Within HSE, an interstitial O atom in ordered AlSb0.5As0.5 in P-4m2 (ordered alloy, chemical potentials referenced to the elemental phases) (remark: a lower state may be missing; not checked against measurements) is found to have a formation energy with the Fermi level at midgap of -2.14 eV, a lowest-formation-energy charge state at midgap of -1 e, a formation energy in the +1 charge state with the Fermi level at the valence band maximum of -1.99 eV, a formation energy in the -1 charge state with the Fermi level at the valence band maximum of -1.47 eV and a formation energy in the -2 charge state with the Fermi level at the valence band maximum of -0.67 eV.
Within ωB97M-V/C-PCM//B3LYP-D4, the reaction of HCl with Ti(OH)3–OTi(OH)3 (model compound for TiO2) that cleaves the Ti–O linkage in aqueous solution (pathway with the new ligand coordinating to the metal first, 3 additional explicit waters, preformed etchant complex at 1 mol/L) (remark: this method missed its lab check; the metal has fewer neighbors than in many solids, so may react far more easily than its film; the metal may hold too few waters; ωB97M-V's barriers on metals are below measured ones; forms with a further bridge, which can be much lower, were left out) is found to have a ΔG‡(25 °C, largest rise from reactants or any earlier minimum) of 43.7 kJ mol⁻¹ and a log10 of the Eyring rate constant per bond (s⁻¹) at 25 °C and 1 M preassociated etchant of 5.1.
Within r²SCAN, the F-43m phase of ZnSe with Br-for-Se substitution at 6.25% of the Se positions (doping level 1.4×10²¹ cm⁻³) (neutral dopants in a periodic supercell, undoped r2SCAN lattice parameters, without SOC) (remark: the same calculation in HSE06 missed its lab check; the sampled k-points may miss some valleys) is found to have a Fermi energy E_F above the valence-band maximum (VBM) of 3.194 eV, a blue shift of the absorption edge of 1.470 eV, a m*_e,opt of 0.415 m_0 and a ħω_p of 2.14 eV.
Within HSE, Zr on the Si site neighboring Al on the Si site in quartz (SiO2) in P3221 (charge 0, spin 1/2, about C1 symmetry, nucleus: Si with 4 O at 1.60 to 1.62 Å, 5.45 Å from the atom with the most spin) (remark: HSE06, which gave the structure, may spread the hole too far; the isotropic part lacks core polarization) is found to have a ²⁹Si Fermi contact term of 0.61 MHz and an anisotropic HF interaction constant b for ²⁹Si (defined by A∥ = a + 2b) of -0.21 MHz.
Within HISS, the O_As substitutional at a three-Ga-backed As dangling-bond site near the HfO2/GaAs(110) interface (1.1 Å into GaAs from interface 2, the lower-side (110) GaAs–HfO2 interface) (remark: one site in one model; includes a wider rearrangement of the stack; not checked against measurements) is found to have a passivation reaction energy (negative if exothermic) exchanging atoms with O2 molecules and grey As (Fermi level at mid-gap of GaAs) of -2.31 eV.
An interstitial F atom neighboring As on the N site in wurtzite GaN (charge 0, spin 1/2, about Cs symmetry, nucleus: N with 4 Ga at 1.92 to 1.98 Å, 3.17 Å from the atom with the most spin) was studied in r²SCAN on HSE06 geometries (remark: this charge is never the stable one), where its e²Qq/h (¹⁴N) equals 0.46 MHz and its net spin within the atom's Voronoi cell equals 0.105 electrons.
Within RPBE//rev-vdW-DF2, cyclo[C(CH2CH3)(SiH)CHCHCHCH]* → cyclo[C(CH2CH3)(Si)CHCHCHCH]* + H* on Co/Si-terminated CoSi2(110) (remark: not checked against measurements) is found to have a ΔE_rxn (species adsorbed separately) of -0.37 eV.
The band of the antisymmetric deformation of CH3 bonded to two Ru (the lower in wavenumber of 2 such; one mode per cell) at the reacting site after the step AlMe3 → AlMe2* + Me* on clean Ru(0001) surface (A_cell = 1.0 nm²) was studied in rev-vdW-DF2 (remark: such values missed their lab check in r2SCAN+rVV10; the product may have lower forms), where its harmonic frequency ω equals 1225 cm-1.